Computed values

When In migration by the vacancy mechanism in ZrC (Fm-3m) (on C's site, paired with a vacancy of C) is calculated with r²SCAN, the magnetic moment of In in the lowest-energy state is 0 Bohr magnetons, the relaxation volume Ω_rel of the lowest-energy state is 19.8 Å³, the nearest indium-zirconium separation in the lowest-energy state is 2.60 Å and the nearest indium-carbon separation in the lowest-energy state is 3.29 Å.